Relaxed structures from a DFT study of HCl adsorbed on Si-terminated NiSi2(111) precovered with 8.7 Cl per nm²

They can include metastable forms and reference structures, such as a clean host or a free molecule. Learned potentials proposed many of the starting structures, and made any amorphous part.

A slab (Cl11HNi36Si72), relaxed in rev-vdW-DF2 with the first 54 atoms held:
120
Lattice="11.5344 0 0 -5.7672 9.9891 0 0 0 30" pbc="T T F"
Si 0 2.22 6
Si 3.845 2.22 6
Si 7.69 2.22 6
Si -1.922 5.55 6
Si 1.922 5.55 6
Si 5.767 5.55 6
Si -3.845 8.879 6
Si 0 8.879 6
Si 3.845 8.879 6
Ni 1.922 1.11 6.785
Ni 5.767 1.11 6.785
Ni 9.612 1.11 6.785
Ni 0 4.44 6.785
Ni 3.845 4.44 6.785
Ni 7.69 4.44 6.785
Ni -1.922 7.769 6.785
Ni 1.922 7.769 6.785
Ni 5.767 7.769 6.785
Si 0 0 7.57
Si 3.845 0 7.57
Si 7.69 0 7.57
Si -1.922 3.33 7.57
Si 1.922 3.33 7.57
Si 5.767 3.33 7.57
Si -3.845 6.659 7.57
Si 0 6.659 7.57
Si 3.845 6.659 7.57
Si 1.922 1.11 9.139
Si 5.767 1.11 9.139
Si 9.612 1.11 9.139
Si 0 4.44 9.139
Si 3.845 4.44 9.139
Si 7.69 4.44 9.139
Si -1.922 7.769 9.139
Si 1.922 7.769 9.139
Si 5.767 7.769 9.139
Ni 0 0 9.924
Ni 3.845 0 9.924
Ni 7.69 0 9.924
Ni -1.922 3.33 9.924
Ni 1.922 3.33 9.924
Ni 5.767 3.33 9.924
Ni -3.845 6.659 9.924
Ni 0 6.659 9.924
Ni 3.845 6.659 9.924
Si 0 2.22 10.709
Si 3.845 2.22 10.709
Si 7.69 2.22 10.709
Si -1.922 5.55 10.709
Si 1.922 5.55 10.709
Si 5.767 5.55 10.709
Si -3.845 8.879 10.709
Si 0 8.879 10.709
Si 3.845 8.879 10.709
Si -1.903 3.307 12.292
Si 1.951 3.307 12.292
Si 5.792 3.311 12.315
Si 0.023 6.643 12.3
Si -3.823 6.65 12.295
Si 3.873 6.653 12.297
Si -5.744 9.975 12.278
Si -1.9 9.962 12.3
Si 1.95 9.963 12.302
Ni 0.026 2.206 12.989
Ni 3.861 2.183 13.044
Ni 7.724 2.182 13.044
Ni -1.899 5.534 13.032
Ni 1.949 5.535 13.033
Ni -3.834 8.867 13.035
Ni 0.026 8.85 13.036
Ni 3.886 8.869 13.041
Ni 5.792 5.559 13.06
Si 5.792 1.077 13.832
Si 0.025 4.412 13.827
Si 3.865 4.412 13.785
Si 7.719 4.411 13.79
Si -1.918 7.763 13.822
Si 1.967 7.763 13.821
Si 1.929 1.084 13.886
Si 9.658 1.086 13.889
Si 5.796 7.771 13.925
Si 0.041 2.209 15.36
Si 3.857 2.125 15.526
Si 7.763 2.126 15.528
Si -1.87 5.488 15.487
Si 1.954 5.487 15.49
Si 5.812 5.46 15.527
Si 0.044 8.813 15.523
Si -3.841 8.855 15.486
Si 3.925 8.857 15.493
Ni 3.879 4.344 16.015
Ni 7.745 4.344 16.02
Ni 5.811 1.034 16.078
Ni 0.041 4.382 16.091
Ni -1.894 7.724 16.056
Ni 1.98 7.724 16.056
Ni 1.889 1.082 16.173
Ni 9.732 1.084 16.177
Ni 5.814 7.63 16.203
Si 5.81 3.246 16.917
Si -3.721 6.517 16.93
Si 3.815 6.519 16.919
Si -1.874 3.301 16.997
Si 1.96 3.298 16.989
Si 0.04 6.609 16.959
Si -1.913 9.934 16.991
Si 1.995 9.935 16.989
Si 0.044 0.673 17.589
Cl 5.812 8.621 18.261
Cl 5.8 3.306 18.982
Cl 2.275 3.511 19.018
Cl 9.317 3.494 19.038
Cl -3.625 6.441 18.999
Cl 3.717 6.437 18.986
Cl 0.048 6.669 19.027
Cl -1.919 9.913 19.063
Cl 2 9.91 19.061
Cl 0.047 1.334 19.562
H -0.336 4.171 20.765
Cl 0.05 4.366 21.987

A slab (Cl11HNi36Si72), relaxed in rev-vdW-DF2 with the first 54 atoms held:
120
Lattice="11.5344 0 0 -5.7672 9.9891 0 0 0 30" pbc="T T F"
Si 0 2.22 6
Si 3.845 2.22 6
Si 7.69 2.22 6
Si -1.922 5.55 6
Si 1.922 5.55 6
Si 5.767 5.55 6
Si -3.845 8.879 6
Si 0 8.879 6
Si 3.845 8.879 6
Ni 1.922 1.11 6.785
Ni 5.767 1.11 6.785
Ni 9.612 1.11 6.785
Ni 0 4.44 6.785
Ni 3.845 4.44 6.785
Ni 7.69 4.44 6.785
Ni -1.922 7.769 6.785
Ni 1.922 7.769 6.785
Ni 5.767 7.769 6.785
Si 0 0 7.57
Si 3.845 0 7.57
Si 7.69 0 7.57
Si -1.922 3.33 7.57
Si 1.922 3.33 7.57
Si 5.767 3.33 7.57
Si -3.845 6.659 7.57
Si 0 6.659 7.57
Si 3.845 6.659 7.57
Si 1.922 1.11 9.139
Si 5.767 1.11 9.139
Si 9.612 1.11 9.139
Si 0 4.44 9.139
Si 3.845 4.44 9.139
Si 7.69 4.44 9.139
Si -1.922 7.769 9.139
Si 1.922 7.769 9.139
Si 5.767 7.769 9.139
Ni 0 0 9.924
Ni 3.845 0 9.924
Ni 7.69 0 9.924
Ni -1.922 3.33 9.924
Ni 1.922 3.33 9.924
Ni 5.767 3.33 9.924
Ni -3.845 6.659 9.924
Ni 0 6.659 9.924
Ni 3.845 6.659 9.924
Si 0 2.22 10.709
Si 3.845 2.22 10.709
Si 7.69 2.22 10.709
Si -1.922 5.55 10.709
Si 1.922 5.55 10.709
Si 5.767 5.55 10.709
Si -3.845 8.879 10.709
Si 0 8.879 10.709
Si 3.845 8.879 10.709
Si -1.894 3.307 12.291
Si 1.947 3.312 12.316
Si 5.787 3.307 12.292
Si -3.822 6.643 12.3
Si 0.028 6.654 12.297
Si 3.866 6.651 12.295
Si -5.745 9.962 12.299
Si -1.895 9.963 12.302
Si 1.946 9.975 12.277
Ni 0.015 2.183 13.045
Ni 3.88 2.183 13.045
Ni 7.716 2.205 12.989
Ni -1.895 5.536 13.032
Ni 5.79 5.535 13.032
Ni -3.819 8.85 13.037
Ni 0.041 8.869 13.041
Ni 3.855 8.868 13.036
Ni 1.947 5.56 13.061
Si 1.947 1.077 13.83
Si 0.02 4.413 13.785
Si 3.874 4.412 13.789
Si 7.714 4.413 13.823
Si -1.877 7.763 13.822
Si 5.771 7.762 13.821
Si 5.814 1.087 13.889
Si 9.619 1.085 13.888
Si 1.951 7.772 13.925
Si 7.73 2.21 15.359
Si 0.014 2.126 15.525
Si 3.918 2.126 15.529
Si -1.891 5.488 15.49
Si 1.965 5.463 15.527
Si 5.818 5.487 15.487
Si -3.801 8.812 15.524
Si 0.08 8.858 15.493
Si 3.849 8.856 15.486
Ni 0.033 4.346 16.015
Ni 3.896 4.345 16.019
Ni 1.967 1.033 16.074
Ni 7.73 4.383 16.084
Ni -1.864 7.724 16.058
Ni 5.795 7.723 16.055
Ni 5.888 1.085 16.178
Ni 9.58 1.083 16.177
Ni 1.969 7.633 16.203
Si 1.964 3.246 16.916
Si -0.03 6.519 16.921
Si 3.967 6.517 16.929
Si -1.888 3.3 16.986
Si 5.812 3.304 16.997
Si -3.805 6.607 16.962
Si -1.85 9.936 16.989
Si 5.778 9.932 16.983
Si 7.735 0.67 17.583
Cl 1.969 8.623 18.265
Cl 1.948 3.294 18.98
Cl -1.583 3.526 19.018
Cl 5.496 3.513 19.028
Cl -0.117 6.436 18.989
Cl 4.056 6.44 18.998
Cl -3.801 6.655 19.029
Cl -1.849 9.915 19.061
Cl 5.794 9.902 19.055
Cl 7.713 1.334 19.57
H 9.793 1.378 21.116
Cl 10.519 1.558 22.174

A slab (Cl11HNi36Si72), relaxed in rev-vdW-DF2 with the first 54 atoms held:
120
Lattice="11.5344 0 0 -5.7672 9.9891 0 0 0 30" pbc="T T F"
Si 0 2.22 6
Si 3.845 2.22 6
Si 7.69 2.22 6
Si -1.922 5.55 6
Si 1.922 5.55 6
Si 5.767 5.55 6
Si -3.845 8.879 6
Si 0 8.879 6
Si 3.845 8.879 6
Ni 1.922 1.11 6.785
Ni 5.767 1.11 6.785
Ni 9.612 1.11 6.785
Ni 0 4.44 6.785
Ni 3.845 4.44 6.785
Ni 7.69 4.44 6.785
Ni -1.922 7.769 6.785
Ni 1.922 7.769 6.785
Ni 5.767 7.769 6.785
Si 0 0 7.57
Si 3.845 0 7.57
Si 7.69 0 7.57
Si -1.922 3.33 7.57
Si 1.922 3.33 7.57
Si 5.767 3.33 7.57
Si -3.845 6.659 7.57
Si 0 6.659 7.57
Si 3.845 6.659 7.57
Si 1.922 1.11 9.139
Si 5.767 1.11 9.139
Si 9.612 1.11 9.139
Si 0 4.44 9.139
Si 3.845 4.44 9.139
Si 7.69 4.44 9.139
Si -1.922 7.769 9.139
Si 1.922 7.769 9.139
Si 5.767 7.769 9.139
Ni 0 0 9.924
Ni 3.845 0 9.924
Ni 7.69 0 9.924
Ni -1.922 3.33 9.924
Ni 1.922 3.33 9.924
Ni 5.767 3.33 9.924
Ni -3.845 6.659 9.924
Ni 0 6.659 9.924
Ni 3.845 6.659 9.924
Si 0 2.22 10.709
Si 3.845 2.22 10.709
Si 7.69 2.22 10.709
Si -1.922 5.55 10.709
Si 1.922 5.55 10.709
Si 5.767 5.55 10.709
Si -3.845 8.879 10.709
Si 0 8.879 10.709
Si 3.845 8.879 10.709
Si -1.893 3.307 12.292
Si 1.947 3.312 12.315
Si 5.787 3.307 12.292
Si -3.821 6.642 12.3
Si 0.029 6.653 12.297
Si 3.868 6.651 12.295
Si -5.745 9.962 12.299
Si -1.895 9.963 12.301
Si 1.946 9.975 12.278
Ni 0.016 2.183 13.044
Ni 3.879 2.182 13.044
Ni 7.716 2.205 12.989
Ni -1.894 5.535 13.033
Ni 5.792 5.534 13.033
Ni -3.818 8.85 13.035
Ni 0.041 8.869 13.041
Ni 3.856 8.868 13.035
Ni 1.948 5.56 13.059
Si 1.948 1.076 13.831
Si 0.021 4.412 13.786
Si 3.874 4.411 13.789
Si 7.715 4.412 13.827
Si -1.878 7.763 13.82
Si 5.772 7.763 13.821
Si 5.814 1.087 13.889
Si 9.62 1.085 13.887
Si 1.952 7.772 13.924
Si 7.731 2.208 15.363
Si 0.013 2.124 15.525
Si 3.918 2.126 15.528
Si -1.889 5.485 15.49
Si 1.967 5.463 15.524
Si 5.821 5.485 15.489
Si -3.801 8.812 15.523
Si 0.079 8.857 15.493
Si 3.85 8.856 15.487
Ni 0.037 4.344 16.017
Ni 3.898 4.345 16.02
Ni 1.966 1.032 16.076
Ni 7.733 4.38 16.09
Ni -1.865 7.723 16.056
Ni 5.798 7.723 16.055
Ni 5.887 1.084 16.177
Ni 9.581 1.082 16.174
Ni 1.969 7.632 16.203
Si 1.966 3.246 16.912
Si -0.03 6.519 16.914
Si 3.969 6.518 16.923
Si -1.883 3.298 16.995
Si 5.812 3.302 17.002
Si -3.804 6.607 16.962
Si -1.849 9.935 16.989
Si 5.778 9.933 16.99
Si 7.734 0.675 17.591
Cl 1.966 8.623 18.262
Cl 1.965 3.258 18.989
Cl -1.558 3.509 19.024
Cl 5.495 3.512 19.033
Cl -0.132 6.445 18.984
Cl 4.07 6.45 18.995
Cl -3.799 6.656 19.029
Cl -1.842 9.906 19.061
Cl 5.772 9.906 19.062
Cl 7.735 1.343 19.557
H 1.987 5.3 20.728
Cl 1.961 5.631 21.98

A slab (Cl11HNi36Si72), relaxed in rev-vdW-DF2 with the first 54 atoms held:
120
Lattice="11.5344 0 0 -5.7672 9.9891 0 0 0 30" pbc="T T F"
Si 0 2.22 6
Si 3.845 2.22 6
Si 7.69 2.22 6
Si -1.922 5.55 6
Si 1.922 5.55 6
Si 5.767 5.55 6
Si -3.845 8.879 6
Si 0 8.879 6
Si 3.845 8.879 6
Ni 1.922 1.11 6.785
Ni 5.767 1.11 6.785
Ni 9.612 1.11 6.785
Ni 0 4.44 6.785
Ni 3.845 4.44 6.785
Ni 7.69 4.44 6.785
Ni -1.922 7.769 6.785
Ni 1.922 7.769 6.785
Ni 5.767 7.769 6.785
Si 0 0 7.57
Si 3.845 0 7.57
Si 7.69 0 7.57
Si -1.922 3.33 7.57
Si 1.922 3.33 7.57
Si 5.767 3.33 7.57
Si -3.845 6.659 7.57
Si 0 6.659 7.57
Si 3.845 6.659 7.57
Si 1.922 1.11 9.139
Si 5.767 1.11 9.139
Si 9.612 1.11 9.139
Si 0 4.44 9.139
Si 3.845 4.44 9.139
Si 7.69 4.44 9.139
Si -1.922 7.769 9.139
Si 1.922 7.769 9.139
Si 5.767 7.769 9.139
Ni 0 0 9.924
Ni 3.845 0 9.924
Ni 7.69 0 9.924
Ni -1.922 3.33 9.924
Ni 1.922 3.33 9.924
Ni 5.767 3.33 9.924
Ni -3.845 6.659 9.924
Ni 0 6.659 9.924
Ni 3.845 6.659 9.924
Si 0 2.22 10.709
Si 3.845 2.22 10.709
Si 7.69 2.22 10.709
Si -1.922 5.55 10.709
Si 1.922 5.55 10.709
Si 5.767 5.55 10.709
Si -3.845 8.879 10.709
Si 0 8.879 10.709
Si 3.845 8.879 10.709
Si -1.893 3.307 12.292
Si 1.947 3.312 12.315
Si 5.787 3.307 12.292
Si -3.821 6.642 12.3
Si 0.029 6.653 12.297
Si 3.867 6.651 12.295
Si -5.745 9.962 12.3
Si -1.895 9.963 12.301
Si 1.946 9.975 12.278
Ni 0.016 2.184 13.044
Ni 3.879 2.183 13.044
Ni 7.716 2.205 12.989
Ni -1.894 5.536 13.033
Ni 5.791 5.535 13.033
Ni -3.818 8.85 13.034
Ni 0.041 8.869 13.04
Ni 3.856 8.867 13.035
Ni 1.948 5.559 13.061
Si 1.947 1.076 13.834
Si 0.021 4.412 13.786
Si 3.874 4.412 13.789
Si 7.715 4.413 13.824
Si -1.878 7.763 13.822
Si 5.772 7.763 13.824
Si 5.813 1.087 13.887
Si 9.619 1.085 13.885
Si 1.952 7.771 13.925
Si 7.73 2.209 15.362
Si 0.013 2.125 15.526
Si 3.917 2.126 15.528
Si -1.889 5.487 15.49
Si 1.967 5.462 15.528
Si 5.82 5.487 15.488
Si -3.801 8.812 15.52
Si 0.08 8.857 15.493
Si 3.849 8.855 15.486
Ni 0.035 4.345 16.017
Ni 3.899 4.345 16.02
Ni 1.966 1.031 16.08
Ni 7.733 4.382 16.085
Ni -1.865 7.724 16.059
Ni 5.797 7.724 16.059
Ni 5.886 1.084 16.175
Ni 9.58 1.082 16.172
Ni 1.969 7.631 16.203
Si 1.966 3.245 16.919
Si -0.03 6.52 16.922
Si 3.968 6.518 16.932
Si -1.885 3.298 16.99
Si 5.814 3.302 16.997
Si -3.804 6.607 16.959
Si -1.849 9.935 16.987
Si 5.777 9.933 16.988
Si 7.733 0.675 17.589
Cl 1.966 8.624 18.261
Cl 1.964 3.299 18.984
Cl -1.565 3.511 19.018
Cl 5.5 3.513 19.027
Cl -0.123 6.44 18.989
Cl 4.059 6.443 19
Cl -3.799 6.636 19.031
Cl -1.822 9.919 19.065
Cl 5.744 9.925 19.068
Cl 7.735 1.341 19.556
H -3.864 8.94 20.823
Cl -3.806 8.796 22.108

A slab (Cl10Ni36Si72), relaxed in rev-vdW-DF2 with the first 54 atoms held:
118
Lattice="11.5344 0 0 -5.7672 9.9891 0 0 0 30" pbc="T T F"
Si 0 2.22 6
Si 3.845 2.22 6
Si 7.69 2.22 6
Si -1.922 5.55 6
Si 1.922 5.55 6
Si 5.767 5.55 6
Si -3.845 8.879 6
Si 0 8.879 6
Si 3.845 8.879 6
Ni 1.922 1.11 6.785
Ni 5.767 1.11 6.785
Ni 9.612 1.11 6.785
Ni 0 4.44 6.785
Ni 3.845 4.44 6.785
Ni 7.69 4.44 6.785
Ni -1.922 7.769 6.785
Ni 1.922 7.769 6.785
Ni 5.767 7.769 6.785
Si 0 0 7.57
Si 3.845 0 7.57
Si 7.69 0 7.57
Si -1.922 3.33 7.57
Si 1.922 3.33 7.57
Si 5.767 3.33 7.57
Si -3.845 6.659 7.57
Si 0 6.659 7.57
Si 3.845 6.659 7.57
Si 1.922 1.11 9.139
Si 5.767 1.11 9.139
Si 9.612 1.11 9.139
Si 0 4.44 9.139
Si 3.845 4.44 9.139
Si 7.69 4.44 9.139
Si -1.922 7.769 9.139
Si 1.922 7.769 9.139
Si 5.767 7.769 9.139
Ni 0 0 9.924
Ni 3.845 0 9.924
Ni 7.69 0 9.924
Ni -1.922 3.33 9.924
Ni 1.922 3.33 9.924
Ni 5.767 3.33 9.924
Ni -3.845 6.659 9.924
Ni 0 6.659 9.924
Ni 3.845 6.659 9.924
Si 0 2.22 10.709
Si 3.845 2.22 10.709
Si 7.69 2.22 10.709
Si -1.922 5.55 10.709
Si 1.922 5.55 10.709
Si 5.767 5.55 10.709
Si -3.845 8.879 10.709
Si 0 8.879 10.709
Si 3.845 8.879 10.709
Si -1.902 3.307 12.293
Si 1.952 3.307 12.292
Si 5.792 3.311 12.315
Si 0.024 6.643 12.3
Si -3.822 6.651 12.296
Si 3.874 6.654 12.297
Si -5.744 9.975 12.278
Si -1.9 9.962 12.3
Si 1.95 9.963 12.302
Ni 0.026 2.206 12.99
Ni 3.862 2.184 13.044
Ni 7.724 2.183 13.044
Ni -1.898 5.535 13.032
Ni 1.951 5.536 13.032
Ni -3.834 8.868 13.036
Ni 0.027 8.851 13.036
Ni 3.886 8.869 13.04
Ni 5.793 5.559 13.06
Si 5.793 1.076 13.834
Si 0.026 4.413 13.826
Si 3.866 4.412 13.786
Si 7.72 4.412 13.789
Si -1.918 7.763 13.825
Si 1.967 7.763 13.824
Si 1.931 1.085 13.887
Si 9.658 1.087 13.889
Si 5.796 7.771 13.924
Si 0.042 2.209 15.363
Si 3.859 2.125 15.526
Si 7.763 2.126 15.529
Si -1.869 5.488 15.489
Si 1.956 5.487 15.49
Si 5.812 5.462 15.526
Si 0.044 8.813 15.525
Si -3.84 8.856 15.488
Si 3.924 8.857 15.493
Ni 3.88 4.344 16.017
Ni 7.744 4.346 16.019
Ni 5.812 1.033 16.079
Ni 0.044 4.383 16.088
Ni -1.893 7.724 16.06
Ni 1.981 7.723 16.061
Ni 1.892 1.083 16.174
Ni 9.732 1.085 16.177
Ni 5.813 7.631 16.202
Si 5.811 3.246 16.917
Si -3.722 6.518 16.93
Si 3.815 6.518 16.921
Si -1.876 3.304 16.997
Si 1.961 3.299 16.992
Si 0.041 6.608 16.965
Si -1.912 9.934 16.993
Si 1.996 9.936 16.991
Si 0.048 0.674 17.587
Cl 5.807 8.623 18.259
Cl 5.809 3.304 18.984
Cl 2.28 3.511 19.022
Cl 9.35 3.511 19.029
Cl -3.637 6.44 19
Cl 3.727 6.435 18.991
Cl 0.046 6.655 19.034
Cl -1.915 9.913 19.067
Cl 2.003 9.911 19.065
Cl 0.051 1.336 19.558
